Computed values

Within AM05, zinc-blende GaP is found to have a Γ-point frequency of the computational cell's topmost phonon branch of 359.0 cm⁻¹. Ta2Cr3NbC6 (Pmmm) was studied in PET-OMat-S (machine-learned potential), where its Γ-point frequency of the computational cell's topmost phonon branch equals 711.9 cm⁻¹ and its formation energy referenced to the Pmmm phases of Ta5NbC6 and Cr5NbC6 equals 55.46 meV/atom. In4SbAs3 (P-43m) was studied in GGA-PBE, where its Γ-point frequency of the computational cell's topmost phonon branch equals 190.4 cm⁻¹ and its formation energy referenced to the F-43m phases of InSb and InAs equals 16.97 meV/atom. GeC7 (P-43m) was studied in GFN1-xTB (tight binding), where its Γ-point frequency of the computational cell's topmost phonon branch equals 1205 cm⁻¹ and its mixing energy relative to C and Ge in the Fd-3m structure equals 960.3 meV/atom. Within PET-OMat-S (machine-learned potential), Ag2As2S3Te2Se (Cm) is found to have a Γ-point frequency of the computational cell's topmost phonon branch of 399.1 cm⁻¹. Ti2GeO6 (C222) was studied in MACE-MPA-0 (machine-learned potential), where its Γ-point frequency of the computational cell's topmost phonon branch equals 925.1 cm⁻¹. Cs2PbGeI4Br2 (I4/mmm) was studied in PET-OMat-S (machine-learned potential), where its Γ-point frequency of the computational cell's topmost phonon branch equals 139.2 cm⁻¹. Within GGA-PBE, rock-salt PbSe (Fm-3m) is found to have a Γ-point frequency of the computational cell's topmost phonon branch of 79.61 cm⁻¹. Within GFN1-xTB (tight binding), c-Si is found to have a Γ-point frequency of the computational cell's topmost phonon branch of 439.5 cm⁻¹. Within GGA-PBEsol, Sn5GeN8 (Pm) is found to have a Γ-point frequency of the computational cell's topmost phonon branch of 808.1 cm⁻¹. Na2TaVO6 (R3) was studied in LDA, where its Γ-point frequency of the computational cell's topmost phonon branch equals 937.3 cm⁻¹. InAlPSb (Pmm2) was studied in GGA-PBE, where its Γ-point frequency of the computational cell's topmost phonon branch equals 382.3 cm⁻¹. Within SevenNet-0 (machine-learned potential), BaSr3Mg2P3Cl3 (Cm) is found to have a Γ-point frequency of the computational cell's topmost phonon branch of 362.9 cm⁻¹. An atomically thin sheet of Pb4I7Br was studied in LDA, where its Γ-point frequency of the computational cell's topmost phonon branch equals 131.5 cm⁻¹. Within GGA-PBEsol, Zn4Te3S (P-43m) is found to have a Γ-point frequency of the computational cell's topmost phonon branch of 292.8 cm⁻¹ and a formation energy referenced to the F-43m phases of ZnTe and ZnS of 42.17 meV/atom. Within r²SCAN, Al4PSb3 (Pmm2) is found to have a Γ-point frequency of the computational cell's topmost phonon branch of 397.2 cm⁻¹.